First-principles data

## HfNbAlC(101̄0) surface in P3̄m1, 5.5 Å film
DFT (r2SCAN) results
density of states within about 0.2 eV of the Fermi level: 0.653 states/eV per atom